Simulation summary

Q: What does transition-state theory on ωB97M-V//r2SCAN+rVV10 with a CCSD(T) cluster correction give for the reaction SiH4(g) + Cl* → H* + SiH3Cl(g) (exchange with a surface group; the two bonds swap partners) at a surface Si atom on Cl-terminated Si(001)-(2×1) under −3.0% in-plane strain (2.22 nm² cell) (remark: not checked against measurements)?
A: The log10(rate/s⁻¹) per free site from the gas at 1 Torr, 400 °C is -10.3, the log10(rate/s⁻¹) per free site from the gas at 1 Torr, 600 °C is -7.3, the log10(rate/s⁻¹) per free site from the gas at 1 Torr, 800 °C is -5.3 and the log10(rate/s⁻¹) per free site from the gas at 1 Torr, 1000 °C is -3.9.

Q: What does transition-state theory on HSE06-D3(BJ)//r2SCAN+rVV10 give for the reaction O-Hf(MeCp)2(OMe)* + O3 → O-Hf(MeCp)(OMe)(MeCpO3)* (oxidant's insertion; following O-H* + Hf(MeCp)2Me(OMe) → O-Hf(MeCp)2(OMe)* + CH4; the grafted Hf is bonded to one O of the surface) on OH-terminated α-cristobalite SiO2(101), 4.9 single SiOH/nm² (1.63 nm² cell) (remark: not checked against measurements; one determinant describes ozone poorly)?
A: The log10(rate/s⁻¹) per free site from the gas at 1 Torr, 100 °C is 2.1, the log10(rate/s⁻¹) per free site from the gas at 1 Torr, 200 °C is 1.8, the log10(rate/s⁻¹) per free site from the gas at 1 Torr, 300 °C is 1.7, the log10(rate/s⁻¹) per free site from the gas at 1 Torr, 400 °C is 1.6, the log10 of the rate coefficient in s⁻¹ for the barrier crossing out of an intermediate at 100 °C is 11.4 and the log10 of the rate coefficient in s⁻¹ for the barrier crossing out of an intermediate at 200 °C is 11.7.